Crystal & Symmetry & Functional & Result \\
\hline
Ga$_{2}$AgLa & #62 & r2SCAN meta-GGA & V$_{zz}$(La) -4.54 ×10²¹ V/m²; La-site field-gradient asymmetry parameter 0.91; absolute value of the nuclear quadrupole coupling constant of lanthanum 22.6 MHz; highest La NQR frequency 4.41 MHz; V$_{zz}$(Ag) 3.59 ×10²¹ V/m²; Ag-site field-gradient asymmetry parameter 0.69 \\
GaIn$_{3}$Rh$_{4}$ & #123 & r2SCAN meta-GGA & V$_{zz}$(Ga) -0.97 ×10²¹ V/m²; Ga-site field-gradient asymmetry parameter 0.00; absolute value of the nuclear quadrupole coupling constant of gallium 4.02 MHz; highest Ga NQR frequency 2.01 MHz \\
ScCuPbSe$_{3}$ & #63 & r2SCAN meta-GGA & V$_{zz}$(Pb) -7.08 ×10²¹ V/m²; Pb-site field-gradient asymmetry parameter 0.62; V$_{zz}$(Cu) 0.94 ×10²¹ V/m²; Cu-site field-gradient asymmetry parameter 0.37; absolute value of the nuclear quadrupole coupling constant of copper 4.98 MHz; highest Cu NQR frequency 2.55 MHz \\
InBeF$_{5}$ & #15 & r2SCAN meta-GGA & V$_{zz}$(Be) -0.066 ×10²¹ V/m²; Be-site field-gradient asymmetry parameter 0.60; absolute value of the nuclear quadrupole coupling constant of beryllium 0.084 MHz; highest Be NQR frequency 0.044 MHz; V$_{zz}$(In) 2.60 ×10²¹ V/m²; In-site field-gradient asymmetry parameter 0.65 \\
AlAu$_{5}$Sr$_{2}$ & #107 & r2SCAN meta-GGA & V$_{zz}$(Sr) 5.67 ×10²¹ V/m²; Sr-site field-gradient asymmetry parameter 0.28; absolute value of the nuclear quadrupole coupling constant of strontium 41.8 MHz; highest Sr NQR frequency 6.93 MHz; V$_{zz}$(Al) 1.55 ×10²¹ V/m²; Al-site field-gradient asymmetry parameter 0.00 \\
HgN$_{2}$I$_{2}$ & #12 & r2SCAN+rVV10 & V$_{zz}$(N) -11.5 ×10²¹ V/m²; N-site field-gradient asymmetry parameter 0.00; absolute value of the nuclear quadrupole coupling constant of nitrogen 5.70 MHz; highest N NQR frequency 4.28 MHz; V$_{zz}$(I) -12.0 ×10²¹ V/m²; I-site field-gradient asymmetry parameter 0.78 \\
GaUCl5 & C2/c & r2SCAN+U & V$_{zz}$(Ga) 1.52 ×10²¹ V/m²; Ga-site field-gradient asymmetry parameter 0.11; absolute value of the nuclear quadrupole coupling constant of gallium 6.27 MHz; highest Ga NQR frequency 3.14 MHz \\
Ti$_{3}$Hf$_{2}$As$_{2}$ & #12 & r2SCAN meta-GGA & V$_{zz}$(Hf) -14.5 ×10²¹ V/m²; Hf-site field-gradient asymmetry parameter 0.09; absolute value of the nuclear quadrupole coupling constant of hafnium 1184 MHz; highest Hf NQR frequency 254 MHz; V$_{zz}$(As) 5.39 ×10²¹ V/m²; As-site field-gradient asymmetry parameter 0.72 \\